Simulation summary

GaBP2 (space group P3m1); PET-OMAD-S+D3(BJ) (machine-learned potential); elastic constant C44: 54.37 GPa; VRH Poisson's ratio: 0.255; estimated Vickers hardness (empirical correlation): 10.10 GPa; v_L (polycrystal): 7.208 km/s; shear sound speed (polycrystalline): 4.135 km/s; Debye characteristic temperature from elastic data: 553.0 K
tetragonal Au4Si (space group I-42m, #121), -4.5% uniaxial strain along [110], other dimensions held; r2SCAN; density of electronic states g(E) within roughly 0.2 eV on either side of the Fermi level: 0.109 states/eV per atom; strain energy: 16.07 meV/atom; σ_uniaxial (tensile > 0): -7.059 GPa